PET-OMat-S (machine-learned potential) gives the neutral Sc vacancy (6-fold site) in monoclinic Sc₆InS₄ [P2₁/m, No. 11] (pure-element reservoirs, 44-atom supercell) an energy of formation of 1.43 eV.